First-principles data

Calculations on Mo substituting for As (6-fold site) in α-As2Te3 [C2/m] (8.33% Mo) with LC-ωPBE yield a calculated largest gap near E_F of 4.897 eV, a calculated highest occupied to lowest unoccupied eigenvalue gap of 4.897 eV, a M_tot per cell of 3 Bohr magnetons and a largest on-site spin moment of 2.499 Bohr magnetons. As measured, undoped As2Te3 (monoclinic, C2/m) has a band gap of 1.0 eV (0 K).

With PET-OMAD-S+D3(BJ) (machine-learned potential), we obtain for a sheet of W2Mo3Se10 [Cm] (1 layer) a cleaving energy of 0.88 J/m^2.

Calculations on Bi11O12Se9Sn [Amm2] with PBEsol (remark: doubtful) yield a largest on-site spin moment of 0.031 Bohr magnetons.

With r2SCAN, we obtain for neutral V_Si (site 4 of 4) in Si2Sn [P2/m] (simulation box of 24 atoms) an average outward movement of the atoms coordinating the defect site of -0.419 Å and a maximum atomic displacement in the host lattice of 1.623 Å.

Calculations on Ru_Co in Bi2CoHf4 [C2/c] (sublattice concentration 1/4) with vdW-DF2 (remark: doubtful: it includes the strain energy of another functional's geometry) yield a substitution energy E_sub of -0.29 eV.

Calculations on neutral V_O (next to 2 Ti) in Ba3O9SnTi2 [P-3m1] (simulation box of 30 atoms) with PBEsol (remark: doubtful: the moment doesn't fit the electron count, so bands are partly filled on this k-mesh) yield a calculated largest gap near E_F of 1.890 eV and a calculated highest occupied to lowest unoccupied eigenvalue gap of 0.000 eV.

With r2SCAN, we obtain for neutral V_In (site 2 of 2) in AuIn3Mg12 [P4/mmm] (simulation box of 32 atoms) an average outward movement of the atoms coordinating the defect site of 0.005 Å and a maximum atomic displacement in the host lattice of 0.100 Å.

With optB88-vdW, we obtain for the (100) surface of CaRhGa3 [I4mm] (10.5 Å film) a work function of 3.97 eV.

Calculations on Te_As in As2BeK4 [R-3m] (sublattice concentration 1/8) with optPBE-vdW (remark: doubtful: it includes the strain energy of another functional's geometry) yield a substitution energy E_sub of -0.01 eV.

Calculations on neutral Cu_i in Hf5SSe9 [P3m1] (simulation box of 60 atoms) with HSE06+D3(BJ) (remark: doubtful) yield a M_tot per cell of 0.500 Bohr magnetons and a largest on-site spin moment of 0.043 Bohr magnetons.

With PBEsol, we obtain for CoFe3Mn [Imm2] (remark: doubtful) a N(E) within ~0.2 eV of E_F of 1.262 states/eV per atom, a DOS spin polarization near E_F of -18.73 % and a largest on-site spin moment of 1.434 Bohr magnetons.

With rMS-RPBEl, we obtain for GeIr2Si5Sr2 [Amm2] a N(E) within ~0.4 eV of E_F of 0.360 states/eV per atom.

With r2SCAN, we obtain for GaMg4SiSn2Sr4 [Pm] an average volume per atom of 28.5 Å³/atom.

Calculations on the (001) face of CoCr3 [Cmcm] (8.0 Å thick film) with PBEsol (remark: doubtful) yield a work function of 4.99 eV.

Calculations on Rb4OBr2 [I4/mmm] with MACE-MPA-0 (machine-learned potential) yield an E_f of -1.53 eV per atom.

Calculations on In substituting for Al (site 2 of 4) in Al4NP2As [Pmm2] (1 in 16) with r2SCAN yield a calculated largest gap near E_F of 1.049 eV and a calculated highest occupied to lowest unoccupied eigenvalue gap of 1.049 eV.

With r2SCAN, we obtain for the (010) surface of La3FeAu [C2/m] (3.8 Å film) a specific surface energy of 0.83 J/m^2.

With r2SCAN+SOC, we obtain for the (10-10) surface of Hf6AlAs2 [P-62m] (12.5 Å film) a work function of 3.70 eV.

Calculations on a sheet of Bi2S2Te [R-3m] (1-layer-thick film) with r2SCAN+rVV10 yield an electron affinity of 4.82 eV.

Calculations on C15 TiCo2 [Fd-3m] with HSE06 yield a N(E) within ~0.4 eV of E_F of 0.893 states/eV per atom.

With r2SCAN, we obtain for Si substituting for N (site 1 of 3) in Mg3CrN4 [Pmn21] (6.25% Si) a M_tot per cell of 1 Bohr magnetons and a largest on-site spin moment of 0.903 Bohr magnetons.

Calculations on CoRu5Ta2 [P4/mmm] with SevenNet-l3i5 (machine-learned potential) yield an incompressibility of 274 GPa.

Calculations on CCrMoN [P3m1] with PBEsol yield an average volume per atom of 9.0 Å³/atom.

With PBEsol, we obtain for the (001) face of RhTi2 [Cmcm] (10.9 Å thick film) a N(E) within ~0.2 eV of E_F of 1.127 states/eV per atom.